Calculated properties

With DFT (PBEsol), we obtain for a (0 1 0)-oriented surface of WTa5 (space group Cmmm) (13.9-Å-thick slab) an electron work function of 4.85 eV. Calculations on the (100) surface of IrIn (space group C2/m) (12.0 Å film) with DFT (PBEsol) (remark: doubtful: the cells may differ in a second way, such as a distortion that only some of them made, so their differences needn't come from the stated change) yield an electron work function of 4.13 eV. Calculations on the (110) surface of MgLaCuZn (space group F-43m) (4.9 Å film) with hybrid DFT (HSE06) yield an electron work function of 2.84 eV. Calculations on Pb substituting for As (site 2 of 2) in a sheet of As2S2Se (1 in 8) with optB86b-vdW (remark: doubtful) yield an electron work function of 5.86 eV. Calculations on a (1 0 0)-oriented surface of Al4Ag2Ni (space group I4mm) (4.3-Å-thick slab) with DFT (PBEsol) yield an electron work function of 4.36 eV. With MS0, we obtain for a slab model of the (100) surface of TiSc4As5 (~8 Å slab cut parallel to {310} of the cubic parent structure, with Hf occupying the outermost Sc sites) an electron work function of 3.94 eV. Calculations on a (11-20)-oriented surface of CoFe2Mn2 (space group R3m) (4.8-Å-thick slab) with hybrid DFT (HSE06) (remark: doubtful) yield an electron work function of 3.86 eV. With hybrid DFT (HSE06), we obtain for a (0 0 1)-oriented surface of Cu4Y (space group I4/mmm) (6.7-Å-thick slab) an electron work function of 3.38 eV. With optB88-vdW, we obtain for a (1 0 0)-oriented surface of Hf5CN4 (space group C2/m) (18.5-Å-thick slab) an electron work function of 4.12 eV. With SOGGA, we obtain for a (100) film of SnTe5 (about 11 Å thick, with Se for the outermost Te) an electron work function of 5.37 eV. With DFT (r2SCAN), we obtain for a (110) film of MgAuSb (about 11 Å thick (on the ordered crystal's own axes)) an electron work function of 4.20 eV. Calculations on a (0001)-oriented surface of AlCu2Ni3 (space group P-3m1) (6.2-Å-thick slab) with DFT (r2SCAN) yield an electron work function of 5.01 eV. Calculations on the (11-20) surface of CaYPd4Al2 (space group P-6m2) (8.6 Å film) with r2SCAN+D3(BJ) yield an electron work function of 3.75 eV. With DFT (r2SCAN), we obtain for a slab model of the (100) surface of Co5Cr (~7 Å slab cut parallel to {110} of the cubic parent structure, with Mn occupying the outermost Co sites) (remark: doubtful) an electron work function of 3.72 eV. With DFT (PBEsol), we obtain for a slab model of the (110) surface of Al2CuAg3 (~9 Å thick, indexed on the ordered crystal's axes) an electron work function of 4.53 eV. Calculations on a (0 0 1)-oriented surface of Sn4AuNi (space group P21/c) (6.6-Å-thick slab) with DFT (PBEsol) yield an electron work function of 4.34 eV.